* reaction NH3* → NH2* + H* on Ru/Si-terminated CsCl-type RuSi(110): harmonic transition-state theory on RPBE//rev-vdW-DF2 lg(k_fwd/s⁻¹) at 200 °C -1.2, lg(k_fwd/s⁻¹) at 300 °C 1.2, lg(k_fwd/s⁻¹) at 400 °C 2.8, log10(k_rev/s⁻¹) at 300 °C, per site at unit coverages 6.1, log10 γ at 300 °C, γ = reaction probability per gas-surface collision -10.5
* reaction Al(CH3CH(CH2)CH3)3* → Al(CH3CH(CH2)CH3)2* + CH3CH(CH2)CH3* on Al-terminated θ-CuAl2(001): harmonic transition-state theory on rev-vdW-DF2 (remark: this method missed its lab check on barriers; no saddle, as the path falls straight to the products) lg(k_fwd/s⁻¹) at 200 °C 11.0, lg(k_fwd/s⁻¹) at 300 °C 11.2, lg(k_fwd/s⁻¹) at 400 °C 11.4, log10(k_rev/s⁻¹) at 300 °C, per site at unit coverages 8.1, log10 γ at 300 °C, γ = reaction probability per gas-surface collision 0.0
* the reaction SiH2Cl2* → SiHCl2* + H* on Si-terminated CoSi2(111) precovered with 5.4 SiCl per nm², 1.12 nm² cell: harmonic transition-state theory on optB88-vdW//rev-vdW-DF2 (remark: the same calculation in rev-vdW-DF2 missed its lab check on clean surfaces' barriers) lg(k_fwd/s⁻¹) at 200 °C 3.4, lg(k_fwd/s⁻¹) at 300 °C 4.9, lg(k_fwd/s⁻¹) at 400 °C 6.0, log10(k_rev/s⁻¹) at 300 °C, per site at unit coverages 4.4, common logarithm of the reaction probability per surface collision from the gas phase at 300 °C, layer blocking not included -5.2
* elementary step MoO2F2* + H* → MoO2F* + HF* on Mo(110): harmonic transition-state theory on RPBE//rev-vdW-DF2 (remark: only an estimate, as no saddle converged) log10 of the forward rate constant in site⁻¹ s⁻¹ at 200 °C and unit coverages -5.7, log10 of the forward rate constant in site⁻¹ s⁻¹ at 300 °C and unit coverages -2.1, log10 of the forward rate constant in site⁻¹ s⁻¹ at 400 °C and unit coverages 0.5, log10(k_rev/s⁻¹) at 300 °C, per site at unit coverages 7.6